formula & symmetry & case & functional & remark & result \\
\hline
Cd$_{7}$HgS$_{6}$Te$_{2}$ & P3m1 & - & HSE06 hybrid DFT & - & calculated largest energy gap near the Fermi level 0.220 eV; calculated E$_{LUMO}$ − E$_{HOMO}$ 0.220 eV \\
Ca$_{3}$ScAu$_{4}$ & P4/mmm & $\mathrm{Ga_{Au}}$ center (14-fold site), 1 in every 16 substituted & r2SCAN meta-GGA & doubtful: the k-mesh, or the interpolation on it, may be too coarse & cell length a 3.522 angstrom; cell length c 14.43 angstrom \\
Ca$_{3}$Pd$_{4}$Bi$_{2}$ & C2/m & neutral $\mathrm{V_{Pd}}$ center (9-fold site), supercell of 36 atoms & DFT (PBEsol) & - & DOS within ~0.4 eV of E$_{F}$ 0.362 states/eV per atom \\
ZrPtPd$_{4}$ & F-43m & - & SevenNet-l3i5 (machine-learned potential) & - & volume per atom 16.8 Å³/atom \\
HfZrTaS$_{6}$ & P312 & isolated sheet, 1 layer thick & rVV10 & - & calculated E$_{g}$ 0.00 eV \\
Ga$_{4}$Al$_{2}$PAs$_{5}$ & P1 & neutral $\mathrm{P_{i}}$ center, 24 atoms per supercell, pure elements as reference & DFT (PBEsol) & - & formation energy E$_{f}$ 2.68 eV \\
AgInSn & R3m & (11-20) surface, slab thickness = 8.4 Å & r2SCAN meta-GGA & - & electron work function 4.14 eV \\
CaRh2GaGe & I4mm & neutral Rh vacancy, 25-atom cell & HSE06 hybrid DFT & - & DOS within ~0.4 eV of E$_{F}$ 0.384 states/eV per atom \\
Hf5TiN6 & P2/m & - & HSE06 hybrid DFT & - & DOS within ~0.4 eV of E$_{F}$ 0.279 states/eV per atom \\
Cu6InGa & P-6m2 & neutral Cu vacancy (site 2 of 2), 24-atom cell & HSE06 hybrid DFT & - & DOS within ~0.4 eV of E$_{F}$ 0.264 states/eV per atom \\
ferroelectric lithium niobate & R3c & $\mathrm{Pt_{Li}}$ center, 1 in every 14 substituted & optB86b-vdW & - & total magnetic moment per cell 0.998 Bohr magnetons; largest on-site spin moment 0.714 Bohr magnetons \\
CdZn$_{2}$S$_{2}$Se & R3m & neutral $\mathrm{V_{Se}}$ center, 24 atoms per supercell, pure elements as reference & HSE06 hybrid DFT & doubtful: it includes the strain energy of another functional's geometry & formation energy E$_{f}$ 1.82 eV \\
Ca$_{3}$PdAl$_{3}$Ge$_{2}$ & P-62m & (10-10) surface, slab thickness = 12.0 Å & r2SCAN meta-GGA & - & ⟨d$_{NN}$⟩ 2.765 angstrom; film thickness (nucleus to nucleus) 11.20 angstrom; separation of the closest pair of atoms 2.651 angstrom \\
Pd$_{4}$Pt$_{2}$Ge$_{3}$ & Amm2 & - & HSE06 hybrid DFT & doubtful: the cell and its end members may not have kept one structure & enthalpy of mixing ΔH$_{mix}$ from the P-62m end members Pt$_{2}$Ge and Pd$_{2}$Ge -36.80 meV per atom \\
zinc telluride & R-3m & isolated sheet, 1 layer thick & PET-MAD-S 1.6+D3(BJ) (machine-learned potential) & - & cleavage energy 0.30 J/m^2 \\
TaW$_{3}$ & Immm & (100) surface, slab thickness = 9.5 Å & r2SCAN meta-GGA & - & electron work function 4.19 eV \\
Ba$_{4}$Ag$_{2}$O & P2$_{1}$/m & neutral $\mathrm{V_{Ba}}$ center (14-fold site), supercell of 28 atoms & r2SCAN+SOC & - & DOS within ~0.4 eV of E$_{F}$ 0.697 states/eV per atom \\
Ca$_{2}$AgZn$_{4}$Ge$_{3}$ & P-4m2 & neutral $\mathrm{V_{Ge}}$ center (5-fold site), supercell of 30 atoms & r2SCAN+D3(BJ)-ATM & - & DOS within ~0.4 eV of E$_{F}$ 0.236 states/eV per atom \\
δ′-NbN & P63/mmc & - & r2SCAN+rVV10 & - & DOS within ~0.4 eV of E$_{F}$ 0.186 states/eV per atom \\
cadmium iodide & - & $\mathrm{Hg_{Cd}}$ center in a sheet, 1 in every 12 substituted & HSE06 hybrid DFT & - & calculated largest energy gap near the Fermi level 2.805 eV; calculated E$_{LUMO}$ − E$_{HOMO}$ 2.805 eV \\
Ru$_{2}$Co$_{5}$Cu$_{5}$ & P3m1 & $\mathrm{Au_{Co}}$ center (site 5 of 5), doped with 20% gold & HSE12s & - & DOS within ~0.4 eV of E$_{F}$ 0.331 states/eV per atom; degree of spin polarisation around E$_{F}$ -24.76 %; total magnetic moment per cell 11.72 Bohr magnetons; largest on-site spin moment 2.394 Bohr magnetons \\
YPt$_{2}$Ge & P6$_{3}$/mmc & (10-10) surface, slab thickness = 15.0 Å & r2SCAN meta-GGA & - & surface energy σ 1.78 J/m^2 \\
zinc metasilicate & Ibam & - & mBEEF & - & calculated largest energy gap near the Fermi level 4.256 eV; calculated E$_{LUMO}$ − E$_{HOMO}$ 4.256 eV \\
TiNiAl$_{2}$ & P3m1 & $\mathrm{Pt_{Ni}}$ center, 1 in every 9 substituted & DFT (PBEsol) & - & DOS within ~0.4 eV of E$_{F}$ 0.666 states/eV per atom \\
Bi$_{5}$Se$_{8}$ & F-43m & (001) surface, slab thickness = 6.0 Å & DFT-LDA & - & surface energy σ 0.23 J/m^2 \\
MgTaRh$_{2}$ & P4/mmm & $\mathrm{Hf_{Ta}}$ center, 1 in every 8 substituted & DFT (PBEsol) & - & substitution energy -1.10 eV \\
Mg$_{2}$PdO$_{4}$ & Imma & neutral $\mathrm{V_{Mg}}$ center (4-fold site), 56 atoms per supercell, pure elements as reference & HSE06 hybrid DFT & doubtful: it includes the strain energy of another functional's geometry & formation energy E$_{f}$ 8.79 eV \\
FeB-type hafnium monosilicide & - & neutral $\mathrm{Si_{i}}$ center, supercell of 32 atoms & AM05 & - & DOS within ~0.4 eV of E$_{F}$ 0.344 states/eV per atom \\
rutile HfO2 & P42/mnm & - & r2SCAN+rVV10 & - & hole effective mass m$_{h}$* harmonically averaged over directions 1.910 m_e \\
Ge$_{6}$SSe$_{4}$Te & P1 & neutral $\mathrm{Cu_{i}}$ center, 24 atoms per supercell, pure elements as reference & HSE06 hybrid DFT & doubtful: it includes the strain energy of another functional's geometry & formation energy E$_{f}$ 1.61 eV \\
Ta$_{4}$Mo$_{3}$ & R3m & $\mathrm{W_{Mo}}$ center (next to 1 Mo and 7 Ta), 1 in every 12 substituted & r2SCAN meta-GGA & - & substitution energy 0.17 eV \\
chalcopyrite copper indium sulfide & - & $\mathrm{Ir_{Cu}}$ center, 1 in every 8 substituted & SevenNet-l3i5 (machine-learned potential) & - & substitution energy 2.28 eV \\